1. ordered ScRh2In0.5Al0.5 (space group P4/mmm): r2SCAN (remark: metallic, and in good metals electrons carry most of the heat) bulk-to-shear modulus ratio 1.97, longitudinal sound velocity 5.80 km s⁻¹, speed of sound (transverse waves) 3.19 km s⁻¹, mean sound velocity vm 3.56 km s⁻¹, Debye temperature 425 K, κL,min 1.1 W/(m·K)